Calculated properties

Task: estimate the LDA on PBEsol geometries result for random substitution of silicon by indium in Ni1 Si1 (space group #62) (concentration 24% on the silicon sublattice, 12.0 per 100 sites overall) (remark: a cell changed shape, which a film might not allow).
Answer: DOS at E_F 0.24 states/(eV atom)

Task: estimate the PBEsol result for W30Si45C25 in the amorphous state (generated by melt quenching) (remark: some light atoms bonded to each other; a learned potential made the glass).
Answer: DOS at E_F 0.34 states/(eV atom)

Q: What does PBEsol give for random substitution of titanium by niobium in Si2 Ti1 (space group #70) (concentration 19% on the titanium sublattice, 6.2 per 100 sites overall)?
A: The DOS at E_F is 0.29 states/(eV atom).

Task: estimate the RPBE on rescaled r2SCAN geometries result for a free-standing 0.74 nm thick (10-11) film of VSi2 (space group P6222) (16 atomic layers, both faces Si-terminated and cut 0.60 Å above the next Si layer) (remark: functionals differ widely on its moments).
Answer: DOS at E_F 0.795 states/(eV atom)

Task: estimate the PBEsol result for random substitution of aluminum by silver in Al3 Sc1 (space group #221) (concentration 4% on the aluminum sublattice, 2.9 per 100 sites overall).
Answer: DOS at E_F 0.32 states/(eV atom)

Q: What does RPBE on rescaled r2SCAN geometries give for a free-standing (11-20) slab, 0.84 nm thick, of Al3 Pd2 (space group #164) (thickness of 4 atomic planes)?
A: The DOS at E_F is 0.395 states/(eV atom).

Task: estimate the PBEsol result for random substitution of copper by fluorine in Cu (space group #225) (12.0 defects per 100 lattice sites) (remark: the lattice partly rebuilt itself on relaxing).
Answer: DOS at E_F 0.26 states/(eV atom)

Task: estimate the RPBE on rescaled r2SCAN geometries result for a free-standing [110] nanowire (d = 1.04 nm) of C1 Ta1 (space group #225) (Ta12C12 per period, 24 atoms in total).
Answer: DOS at E_F 0.512 states/(eV atom)

Task: estimate the PBEsol on rescaled r2SCAN geometries result for a free-standing (100) slab, 3.15 nm thick, of Al2 Pt1 (space group #225) (atomic layers: 21, termination: Al on both faces).
Answer: DOS at E_F 0.378 states/(eV atom)

Task: estimate the PBEsol on rescaled r2SCAN geometries result for a free-standing 0.92 nm diameter [001] nanowire of HfSi2 (space group Cmcm) (15 atoms per repeat, as Hf5Si10) (remark: partly reconstructed from the ideal cut).
Answer: DOS at E_F 0.626 states/(eV atom)

Q: What does PBEsol on rescaled r2SCAN geometries give for a free-standing (0001) slab, 0.49 nm thick, of N1 Ta2 (space group #164) (slab of 3 atomic layers cleaved to leave Ta 1.26 Å above the underlying N plane on each face)?
A: The DOS at E_F is 0.465 states/(eV atom).

Q: What does PBEsol + non-self-consistent spin-orbit coupling on rescaled r2SCAN geometries give for a free-standing [100] nanowire (d = 0.59 nm) of Si2 Zr1 (space group #63) (Zr2Si4 per period, 6 atoms in total) (remark: run without spin, though it may be magnetic)?
A: The DOS at E_F is 1.45 states/(eV atom).

Q: What does RPBE on rescaled r2SCAN geometries give for a free-standing 1.08 nm diameter [2-1-10] nanowire of Ni2Al3 (space group P-3m1) (27 atoms per repeat, as Al16Ni11)?
A: The DOS at E_F is 0.537 states/(eV atom).

Q: What does LDA on PBEsol geometries give for randomly placed Si atoms on Al sites in IrAl (space group Pm-3m) (11.8 per 100 lattice sites, or 24% of the Al sites) (remark: a cell changed shape, which a film might not allow)?
A: The DOS at E_F is 0.24 states/(eV atom).

Q: What does PBEsol on rescaled r2SCAN geometries give for a free-standing (100) slab, 1.83 nm thick, of Al2 Sc1 (space group #227) (atomic layers: 19, termination: Al on both faces)?
A: The DOS at E_F is 0.590 states/(eV atom).

Task: estimate the r2SCAN on PBEsol geometries result for random substitution of cobalt by nickel in Co1 Si2 (space group #225) (concentration 17% on the cobalt sublattice, 5.8 per 100 sites overall).
Answer: DOS at E_F 0.27 states/(eV atom)